ZnHg2In3P3S3 [Cm] by PET-MAD-S 1.6+D3(BJ) (machine-learned potential) -> bulk modulus K 64 GPa
HfTaNbWC4 [Cm] by DFT (PBEsol) -> enthalpy of formation -0.58 eV per atom
MgZn2Se2Te [P3m1], neutral tellurium antisite on the selenium site (Te_Se) (site 3 of 4), 48-atom cell, from the pure elements by PET-OMat-S (machine-learned potential) -> E_f 0.90 eV
Ti3Co2Ga3 (10-10) surface [P-62m], 22.8 Å film by vdW-DF3-opt2 -> mean density of states in a window of roughly ±0.2 eV centred on EF 0.667 states/eV per atom